{"compound": "SiO2(101) (α-cristobalite, 4.9 single silanols/nm²)", "system": "band of the symmetric C-H stretch of CH3 bonded to Al (4 modes per cell) at the reacting site after the step O-SiMe3* + Al2Me6 → O-Al2Me5* + SiMe4 (earlier: SiMe3(NMe2) binds at O-H and loses NMe2 as HNMe2), lateral cell size 1.6 nm²", "method": "r2SCAN+rVV10", "remark": "the product may have lower forms", "d_avg of the bonds involved in the stretching mode [Å]": 1.097, "Cartesian interatomic force constant along the bond [eV/Å²]": 29.5}